Q: What does HSE06 ΔSCF give for an O atom (bonded to 2 Ga at 1.81 to 1.89 Å and 1 Zn at 1.92 Å; 3.8 Å from the defect's centre; 5.7 Å into the amorphous InGa3Zn2O8 from the other interface) at an O vacancy with added 2 H (charge +2; 5.9 Å into the amorphous InGa3Zn2O8 from the interface) in a stack of amorphous InGa₃Zn₂O₈ capped with amorphous HfO₂ (remark: atoms' shifts narrowly missed their lab check; one small model of the interface; includes a wider rearrangement of the stack; atoms move off their sites; the passivant doesn't stay bonded at the defect)?
A: The O 1s core-level shift relative to the same atom in the defect-free structure is -0.22 eV.

Q: What does binary-encounter-Bethe (BEB) theory on G0W0 levels//ωB97X-D3(BJ) give for gaseous Si(NHtBu) (name: (tert-butylamido)silicon) (remark: not checked against measurements)?
A: The total cross section for ionization by electron impact at 50 eV is 17.5 Å², the total cross section for ionization by electron impact at 70 eV is 18.1 Å², the total cross section for ionization by electron impact at 100 eV is 17.3 Å², the total cross section for ionization by electron impact at 200 eV is 13.3 Å², the total cross section for ionization by electron impact at 500 eV is 7.64 Å² and the total cross section for ionization by electron impact at 1000 eV is 4.59 Å².

Task: estimate the r²SCAN result for an In atom (bonded to 6 O; 3.50 Å from the defect) at an O vacancy (charge +2; the missing O was bonded to 4 In; nearest metals In at 2.2 Å, In at 2.4 Å, In at 2.6 Å, In at 2.7 Å and In at 3.5 Å) in a-In-Ga-O (cation ratio In:Ga = 2:1) (remark: such values missed their lab check, which had only other elements; a learned potential made the glass; the sign means little, as η is near 1).
Answer: QCC C_Q for In-115 -118 MHz and asymmetry ηQ of the quadrupole coupling tensor 1

Task: estimate the RPBE//rev-vdW-DF2 result for the reaction HfCpCl* → HfCl* + (Cp)* on Si-terminated HfSi(210) (axes b < c < a) (remark: this method puts whole depositions too far uphill).
Answer: reaction energy relative to isolated adsorbed species, without coadsorbate interactions 1.54 eV

Q: What does r²SCAN+rVV10 give for the reaction B(C2H5)3(g) + NH2* → NH(B(C2H5)2)* + C2H6(g) (exchange with a surface group; the two bonds swap partners) at a surface Al atom on AlN(0001) surface, elsewhere covered by H (H on three top atoms in four, a neighbouring Al bears H, 1.00 nm² cell) (remark: not checked against measurements; the surface rearranged as it relaxed)?
A: The barrier height ΔE‡ referenced to the adsorbed reactant state is 1.48 eV, the relative energy of the TS (separated reactants = 0) is 0.62 eV, the backward activation energy from the adsorbed product complex is 2.22 eV and the overall barrier height including desorption, max(Ej − Ei) over all states i and later states j is 1.48 eV.

Task: estimate the RPBE on r²SCAN+rVV10 geometries result for a capacitor at V = 0 (film: wurtzite Al₀.₆₇Sc₀.₃₃N (0001), both electrodes: TiN (111) with Ti termination) (8 cation planes thick, ordered alloy with zigzag chains of the rarer cation, rock-salt TiN strained to fit the film, single domain, with In in place of all the outermost cations at its top interface, polarized away from the top interface) (remark: the same calculation in HSE06 missed its lab check; the electrode is strained by up to 5.6%; an interface reacted).
Answer: electron injection barrier at the electrode from which the polarization points away 1.69 eV, n-type Schottky barrier with polarisation pointing towards the interface 1.48 eV, hole Schottky barrier height with polarization pointing away from the interface 1.16 eV and hole injection barrier at the electrode to which the polarization points 1.37 eV

Q: What does GGA-PBEsol give for diffusion of the pair of substitutional Cl and a vacancy on Ni sites along the (101) twin boundary in MnP-type NiSi (remark: not checked against measurements; the defect's lowest form includes an antisite, and might come apart)?
A: The segregation energy relative to the same defect in bulk NiSi (negative = favourable) is -2.09 eV.

Task: estimate the collision-limit rate theory on PW6B95-D3(BJ)//ωB97X-D3(BJ) result for the metathesis reaction HfH₂F₂ + BH₃ → HfH₃F + BH₂F in the gas phase (remark: not checked against measurements; no saddle was found, and the real rate may be far lower; the pair may be trapped as a complex).
Answer: log10 k∞ at 100 °C (upper limit, k∞ in cm³ molecule⁻¹ s⁻¹) -21.5, log10 k∞ at 200 °C (upper limit, k∞ in cm³ molecule⁻¹ s⁻¹) -18.8, log10 k∞ at 300 °C (upper limit, k∞ in cm³ molecule⁻¹ s⁻¹) -17.1 and log10 k∞ at 400 °C (upper limit, k∞ in cm³ molecule⁻¹ s⁻¹) -15.8

Task: estimate the LAK on r²SCAN geometries result for Si_Zn-doped MgZnO₂ (Pmc21) at 6.25% site fraction, 1.3×10²¹ Si/cm³ (ordered alloy, periodic array of neutral dopants, at the undoped r2SCAN lattice, no spin-orbit coupling) (remark: not checked against measurements).
Answer: Fermi energy referenced to the CBM (RBA, dopant-free host, same electron density) 1.553 eV and D(EF) for rigid bands of the pure host at matched electron density 3.4e+21 per eV per cm³

Task: estimate the LC-ωPBE-D3(BJ)/SMD//B3LYP-D4 result for Si-Ge bond oxidation in an aqueous medium with HO₂⁻ as the oxidant (SiGe represented by a Si(OH)₂F-GeH₃ cluster) (3 further explicit waters, etchant at 1 mol/L, multistep oxidation) (remark: this method missed its lab check).
Answer: ΔG(separated reactants → reactant complex) at 25 °C -18.3 kJ mol⁻¹, ΔGIM relative to the sum of the isolated reactants (adduct intermediate, T = 25 °C) -18.8 kJ mol⁻¹, ΔG‡ of TS2 measured from the separated reactants at 25 °C (Ge–O formation with Si–Ge and O–O scission) 31.0 kJ mol⁻¹ and ΔG of the product complex vs. separated reactants (25 °C) -475.8 kJ mol⁻¹

Q: What does DD-PBE0 on HSE06 geometries give for Na on Mg's site next to a vacancy of Mg in MgO (space group Fm-3m) (charge +1, spin 2, about C2v symmetry, nucleus: O with 6 Mg at 2.07 to 2.14 Å, 2.81 Å from the atom with the most spin, mean of 2 alike)?
A: The ¹⁷O hyperfine coupling (Axx + Ayy + Azz)/3 is -1.99 MHz, the anisotropic part b of the ¹⁷O hyperfine interaction (A∥ = a_iso + 2b) is -2.29 MHz, the ¹⁷O nuclear quadrupole coupling e²Qq/h is -0.98 MHz and the local spin population from Voronoi analysis is 0.050 electrons.

Q: What does optB88-vdW//rev-vdW-DF2 give for the reaction Hf(NH2)CpCl2* → Hf(NH2)CpCl* + Cl* on Hf/N-terminated HfN(100) (remark: the same calculation in rev-vdW-DF2 missed its lab check)?
A: The activation barrier relative to the adsorbed reactant is 0.29 eV.

Q: What does transition-state theory on rev-vdW-DF2 give for H/α-quartz SiO₂(0001) (single adatom, bare siloxane-terminated surface) (remark: the same calculation in r2SCAN+rVV10 missed its lab check on barriers; the search for paths was incomplete; the prefactor is assumed, and may be tenfold off; only a scale, as the barrier is under 3 kT)?
A: The jump rate per path along the easiest diffusion direction at 25 °C is 5.1e+12 s⁻¹, the jump rate per path along the easiest diffusion direction at 100 °C is 6.7e+12 s⁻¹, the jump rate per path along the easiest diffusion direction at 250 °C is 9.8e+12 s⁻¹ and the jump rate per path along the easiest diffusion direction at 400 °C is 1.3e+13 s⁻¹.

Task: estimate the HSE result for the cadmium-cadmium pair (Cd(Ga)–Cd(Ga)) in wurtzite GaN (space group P6₃mc, hexagonal) (charge +1, spin 3/2, about C1 symmetry, nucleus: Ga with 4 N at 1.90 to 1.96 Å, 4.09 Å from the atom with the most spin) (remark: the isotropic part lacks core polarization).
Answer: ⁶⁹Ga principal hyperfine coupling constant (smallest in magnitude) -31.4 MHz, ⁶⁹Ga A-tensor eigenvalue of intermediate magnitude -34.0 MHz and ⁶⁹Ga A-tensor eigenvalue of largest magnitude -34.5 MHz

Q: What does DD-r²SCAN give for oxygen-site tellurium (Te(O)) in c-In₂O₃ (net spin 1 μB at charge +3 and 0 μB at charge +2, in a metastable form at charge +2) (remark: it has rearranged away from the named sites; one charge is never the lowest (negative U); the host also self-traps holes; such values missed their lab check)?
A: The vertical emission energy for radiative hole capture at charge state +2 is 1.00 eV and the vertical absorption energy for exciting a valence band electron to the defect at charge +3 is 3.22 eV.

Task: estimate the HISS result for the aluminum-carbon pair (Al(Si)–Cᵢ) in Si-I (net spin 1 μB at charge 0 and 0 μB at charge -1, in a metastable form at charge 0) (remark: this method missed its lab check).
Answer: E(0/−1) - E_VBM 0.87 eV and E_CBM - E(0/−1) 0.55 eV

Task: estimate the r²SCAN result for the nitrogen-vacancy pair (N(O)–Vac(Sc)) in C-type Sc₂O₃ (charge +2, on the Sc site with 6 O at 2.08 to 2.16 Å) (remark: such values missed their lab check, which had only other elements).
Answer: defect-induced change in the 2p binding energy of one scandium atom 4.4 Å from the center of the defect (initial-state model, relative to the perfect crystal) 0.58 eV

Task: estimate the RPBE//rev-vdW-DF2 result for atomic F adsorbed on Ru/Si-terminated CsCl-type RuSi(110) precovered with 3.1 Cl per nm² (0.97 nm² cell) (remark: the same calculation in rev-vdW-DF2 missed its lab check on clean surfaces).
Answer: binding energy to the surface (negative if bound) -4.27 eV and ΔE_ads relative to the clean surface (positive = weaker adsorption) 0.04 eV

Q: What does r²SCAN molecular dynamics give for the recoil ejection of SiHO from the surface of Si₀.₅Ge₀.₅(100) (2×1), H-capped on every dimer atom, with 1.6 nm⁻² of extra O added (kick along the outward normal to the group SiHO as a whole with ligands that it shared with its neighbours, which has 2 Si-Ge and 1 O-Si bonds to the surface and whose Si lies 1.36 Å below the highest atom, 1.22 nm² cell at 0 K, one trajectory after a recoil of 10.34 eV)?
A: The instantaneous restoring force experienced by the SiHO moiety at time 8.19 fs is 5.28 eV/Å, the instantaneous restoring force experienced by the SiHO moiety at time 17.11 fs is 5.17 eV/Å, the instantaneous restoring force experienced by the SiHO moiety at time 29.11 fs is 2.87 eV/Å, the instantaneous restoring force experienced by the SiHO moiety at time 42.61 fs is 1.34 eV/Å, the instantaneous restoring force experienced by the SiHO moiety at time 57.61 fs is 1.24 eV/Å and the instantaneous restoring force experienced by the SiHO moiety at time 74.11 fs is 0.81 eV/Å.

Q: What does rev-vdW-DF2 with HSE06 band edges give for the molybdenum interstitial (Moᵢ) in galena (PbS) (with the pure elements as reservoirs) (remark: a lower state may be missing; not checked against measurements)?
A: The energy of defect formation with the Fermi level at the gap centre is 3.12 eV and the lowest-formation-energy charge state at midgap is 4 e.

Task: estimate the rev-vdW-DF2 result for an ordered monolayer of the thiol C18H38S (R-SH → RS* + H*, R = octadecyl, H* on a surface anion) on bare rutile GeO2(110) (4.2 molecules per nm², 3 per cell) (remark: this kind of calculation missed its lab check; sensitive to the slab's thickness; not every molecule is bonded to the surface; protons moved, so the layer isn't quite the equation's product).
Answer: SAM thickness (uncoated surface's top atom to molecules' top atom, H atoms excluded) 18.9 Å

Task: estimate the transition-state theory on r²SCAN+rVV10 result for a single Ni adatom at a B step (with a triangular microfacet) of Mg(0001) (remark: this method missed its lab check on barriers; the adatom is metastable, as it's lower once it enters or rearranges the surface).
Answer: adatom jump rate per path on the terrace at 25 °C 4.7e+10 s⁻¹ and adatom jump rate per path on the terrace at 100 °C 1.1e+11 s⁻¹

Q: What does HSE give for interstitial Si in Ge4Se3S (space group P-1) (an ordered alloy) (remark: a lower state may be missing; a further charge may be stable; this method missed its lab check)?
A: The lowest stable defect charge state is -2 e.

Q: What does DD-RSH-CAM give for zinc-site scandium (Sc(Zn)) in sphalerite ZnTe (remark: this method missed its lab check on levels)?
A: The spectral width of the emission at T = 300 K (h⁺ capture, initial q = 0) is 0.23 eV.